Calculated properties

Task: estimate the HSE06 result for a C dopant on a N site (C_N) in zinc-blende boron nitride.
Answer: shortest C–B separation, defect charge 0 1.55 Å and C off-site displacement, q = 0 0.06 Å